Simulation summary

| Crystal | Symmetry | System | Functional | Remark | Result |
|---|---|---|---|---|---|
| a free-standing (010) film of 6 cation layers cut from monoclinic (P21/c) HfO2 | - | with 1 × (O replaced by 2 Cl) on each face per 26 Å² cell | r2SCAN+rVV10 | not checked against measurements; the k-mesh can miss a band edge | IP (average of both sides) 8.28 eV; Eea averaged over the two sides 3.95 eV; calculated band gap (counting any surface states) 4.33 eV |
| reaction H2O + SiH(OH)(GeH3)2 → SiH(OH)2(GeH3) + GeH4 in aqueous solution | - | undissociated molecules at 1 mol/L in pure water, no explicit solvent | DLPNO-CCSD(T)/CBS//B3LYP-D4 plus ωB97M-V/SMD solvation | checked against only a few measurements | ΔrG(25 °C) -90.9 kJ/mol |
| OH-terminated disordered RuO2 layer on Ru(0001) at 3.8 OH/nm², modelling native ruthenium oxide | - | reaction HfCl4 → HfCl3* + Cl* at a full inhibitor layer of bis(dimethylamino)dimethylsilane (bound by SiMe2(NMe2)2 + H* → SiC4H12N* + C2H7N; 1.9 per nm²), 1.57 nm² cell, gas at 10 Pa | transition-state theory on rev-vdW-DF2//r2SCAN+rVV10 | not checked against measurements; its electronic state is in doubt; one patch of a glass that a learned potential made; with estimated vibrations | log10 of the gross forward rate per site in s⁻¹ at 250 °C, not corrected for the reverse reaction 4.1 |
| a-SiCN:H (39 at.% H, Si36N22C28H54) | - | reaction Si-CH3 + HF → Si-F + CH4 of one molecule with one Si-CH3 bond, at one 1.86 Å bond picked as typical, with the attacked Si bonded to 3 N and 1 C, and the leaving C to 3 H and 1 Si at angles of 109°, 112° and 113° to the bond, at the transition state | r2SCAN+rVV10 | the glass is a bond-switching model | magnitude of the imaginary frequency with all other glass atoms fixed 773 cm^-1; r(Si_attacked–C_leaving) 2.12 angstrom; Si–F_mol distance at the attacked Si 2.00 angstrom; separation between the incoming molecule's F and the transferred H 1.19 angstrom; distance between the leaving-group carbon and the transferring hydrogen 1.33 angstrom |
| LiTaO3 (space group R3c), 180° domain boundary on (10-10) | - | the X wall, at -2% biaxial strain across the polar axis | HSE06 on r2SCAN+rVV10 geometries | not checked against measurements | calculated band gap (of a single domain, on the supercell's k-mesh) 5.49 eV; calculated band gap (with the walls, on the supercell's k-mesh) 5.06 eV; VBM position relative to the single-domain VBM 0.06 eV; ΔEc relative to a single domain -0.37 eV |
| 2H-MoSe2 (space group P63/mmc) with Nb replacing 3.12% of the Mo atoms (5.0×10²⁰ cm⁻³) | - | bulk layered crystal, periodic array of neutral dopants, at the undoped r2SCAN+rVV10 lattice, no spin-orbit coupling | r2SCAN on r2SCAN+rVV10 geometries | the same calculation in HSE06 missed its lab check | calculated ΔEg (undoped host, same hole density, jellium background) 0.007 eV |
| amorphous In-Ga-Zn oxide (In:Ga:Zn = 4:2:3) | - | O atom (bonded to 2 In, 1 Ga and 1 Zn; 2.83 Å from the defect) at an O vacancy (charge +2; the missing O was bonded to 4 In; nearest metals In at 2.3 Å, In at 2.3 Å, In at 2.6 Å, In at 2.6 Å and In at 3.3 Å) | r2SCAN | such values missed their lab check; a learned potential made the glass; the sign means little, as η is near 1 | ¹⁷O C_Q -3.14 MHz; electric field gradient asymmetry parameter 0.94 |
| amorphous In-Ga-Zn-O (In:Ga:Zn = 1:1:4) | - | Zn atom (bonded to 4 O at 1.94 to 2.15 Å), defect-free, quenched sample 4 | HSE06 on r2SCAN geometries | such values missed their lab check; a learned potential made the glass; the sign means little, as η is near 1 | electric quadrupole interaction constant C_Q(⁶⁷Zn) -23.5 MHz |
| gas-phase reaction BiMe2 → BiMe + Me | - | - | a collision-limit estimate on ωB97M-V//PBE0-D3(BJ) | not checked against measurements | log10 of an upper bound on the high-pressure rate constant in s⁻¹ at 200 °C -1.5; log10 of an upper bound on the high-pressure rate constant in s⁻¹ at 300 °C 1.8; log10 of an upper bound on the high-pressure rate constant in s⁻¹ at 400 °C 4.0 |
| LaMg2Ni | Cmcm | r2SCAN structure, axes a < c < b | r2SCAN with spin–orbit coupling | - | ρ₀λ product along a (constant mean free path approximation) 13.2 ×10⁻¹⁶ Ω m²; resistivity–mean free path product for transport along b, constant-λ approximation 35.8 ×10⁻¹⁶ Ω m²; ρ₀λ product along c (constant mean free path approximation) 22.5 ×10⁻¹⁶ Ω m²; resistivity × mean free path (constant MFP, based on direction-averaged conductivity) 20.2 ×10⁻¹⁶ Ω m² |
| gas-phase ligand exchange Pt(acac)2 + AlH(CH3)2 → PtH(acac) + Al(acac)(CH3)2 | - | acac: acetylacetonate | ωB97X-D3(BJ) | - | length of the newly formed Al–O bond in the second product 1.85 angstrom; Mayer's bond order for the new aluminum-oxygen bond in the second-listed product 1.34; q(Al) (Hirshfeld, second product) 0.50 e |
| van der Waals heterostructure of monolayer SnS2 on polar monolayer Ga2Se3 (α-In2Se3 structure) | - | 1×1 on 1×1 cells, the polar layer strained to fit, as the polar layer's dipole switches from away from SnS2 to toward it | HSE06 on r2SCAN+rVV10 geometries | not checked against measurements; rough, as the gap is nearly or fully closed | ΔVBO (SnS2 VBM − polar-layer VBM) -1.428 eV; shift of the SnS2 conduction band minimum relative to that of the polar layer -1.372 eV; atom-averaged electrostatic potential shift, SnS2 minus polar layer 1.386 V |
| bond scission of adsorbed C2H4 that gives CH2CH* and H* on molybdenum (111) | - | - | RPBE//rev-vdW-DF2 | - | activation energy (Ea) relative to the adsorbed reactant state 0.73 eV; ETS − E(gas-phase reactant) -0.07 eV |
| reaction H2O2 + Ge(GeH3)3(SiH2OH) → H2O + Ge(GeH3)3(OSiH2OH) in aqueous solution | - | undissociated molecules at 1 mol/L in pure water, no explicit solvent | LC-ωPBE-D3(BJ)/SMD//B3LYP-D4 | checked against only a few measurements | ΔrG(25 °C) -431.6 kJ/mol |
| the gas-phase dissociative electron attachment e⁻ + Si(nPr)(OMe) → Si(OMe)⁻ + nPr | - | - | CCSD(T)//ωB97X-D3(BJ) | not checked against measurements | Eth (thermochemical, 0 K) 2.53 eV |
| solid Nb(C7H7)(C5H4Me) (C7H7 has SMILES C1=CC=C[CH-]C=C1) | - | molecular crystal, space group P21/c, 4 formula units per primitive cell, hypothetical packing copied from the Ta analogue | rev-vdW-DF2 | - | density 1.684 g/cc; unique-axis cell parameter 8.072 angstrom |